First-principles data

* AlN(0001) slab with three F adatoms per four first-layer Al atoms, surface F atom (bonded to Al; 0.1 Å below the adsorbate-free surface's top heavy atom; F-Al 1.66 Å; one of 3 alike) beside intact adsorbed SiH4, coverage 1.00 per nm²: r²SCAN ΔSCF on r²SCAN+rVV10 geometries (remark: its lab check passed, but had no case like this; the slab has an unscreened polarization field; the slab's own field lowers the top's lines by roughly 0.55 eV against the substrate's; a bond of the surface opens) E_B(F 1s) (adsorbate-free surface E_vac = 0, calibrated to one experimental line) 690.31 eV